Computed values

At the LDA level, α-cristobalite SiO2 (P41212) shows an E − E(C2/c) of -2.69 meV per atom.